Calculated properties

With HSE06, we obtain for As_P (next to 2 Ga and 2 In) in orthorhombic In3Ga5P2Sb6 (Pmm2, No. 25) (1/4 substitution) a calculated widest gap near the Fermi level of 0.374 eV and a calculated gap between filled and empty levels of 0.374 eV.

With MS0, we obtain for orthorhombic VFe2Pd6 (Fmmm, No. 69) (remark: doubtful) a magnetic moment of 0.65 μB/atom.